First-principles data

With LDA, we obtain for the O₃Re(101̄0) surface (space group P6/mmm, no. 191) (12.3 Å thick film) (remark: doubtful: it includes the strain energy of another functional's geometry) a specific surface energy of 1.33 J m⁻².
With PBEsol, we obtain for the In₅Sn₆(110) surface (space group C2/m, no. 12) (10.8 Å thick film) a specific surface energy of 0.43 J m⁻².